BaSr3Pt (I4mm) by r2SCAN+rVV10 → electrons per atom (filled shells, Ba 5p) 6.0, band centre from the Fermi level (filled shells, Ba 5p) -14.41 eV, electrons per atom (filled shells, Pt 5d) 9.6, band centre from the Fermi level (filled shells, Pt 5d) -3.07 eV
Nb2MoSn (P42/mmc) by DFT (r2SCAN) → electrons per atom (filled shells, Sn 5p) 2.8, band centre from the Fermi level (filled shells, Sn 5p) -3.31 eV
TiV₂B₄ (Immm) by DFT (r2SCAN) → electrons per atom (filled shells, Ti 3d) 2.9, band centre from the Fermi level (filled shells, Ti 3d) -3.31 eV, electrons per atom (filled shells, V 3d) 3.9, band centre from the Fermi level (filled shells, V 3d) -2.54 eV, electrons per atom (filled shells, B 2p) 2.6, band centre from the Fermi level (filled shells, B 2p) -4.89 eV
MgCrIr₂ (P4/mmm) by DFT (r2SCAN) → electrons per atom (filled shells, Cr 3d) 4.9, band centre from the Fermi level (filled shells, Cr 3d) -2.64 eV, electrons per atom (filled shells, Ir 5d) 8.2, band centre from the Fermi level (filled shells, Ir 5d) -3.23 eV
SrPtAuAl2 (P4/nmm) by DFT (r2SCAN) → electrons per atom (filled shells, Pt 5d) 9.2, band centre from the Fermi level (filled shells, Pt 5d) -3.72 eV, electrons per atom (filled shells, Au 5d) 9.7, band centre from the Fermi level (filled shells, Au 5d) -5.30 eV, electrons per atom (filled shells, Al 3p) 2.3, band centre from the Fermi level (filled shells, Al 3p) -3.15 eV
Ba2MgPd4Ga3 (P-4m2) by DFT (r2SCAN) → electrons per atom (filled shells, Ba 5p) 5.9, band centre from the Fermi level (filled shells, Ba 5p) -13.53 eV, electrons per atom (filled shells, Pd 4d) 9.4, band centre from the Fermi level (filled shells, Pd 4d) -3.18 eV, electrons per atom (filled shells, Ga 4s) 1.4, band centre from the Fermi level (filled shells, Ga 4s) -6.28 eV
Pr₆Fe₁₃Pb (I4/mcm) by DFT (r2SCAN) → electrons per atom (filled shells, Pr 5d) 2.3, band centre from the Fermi level (filled shells, Pr 5d) -1.45 eV, electrons per atom (filled shells, Fe 3d) 6.7, band centre from the Fermi level (filled shells, Fe 3d) -2.50 eV, electrons per atom (filled shells, Pb 6s) 1.5, band centre from the Fermi level (filled shells, Pb 6s) -8.62 eV
CaLaPd₂Ge₄ (Amm2) by DFT (r2SCAN) → electrons per atom (filled shells, La 5d) 2.1, band centre from the Fermi level (filled shells, La 5d) -2.56 eV, electrons per atom (filled shells, La 4f) 0.2, band centre from the Fermi level (filled shells, La 4f) -1.80 eV, electrons per atom (filled shells, Pd 4d) 9.2, band centre from the Fermi level (filled shells, Pd 4d) -3.84 eV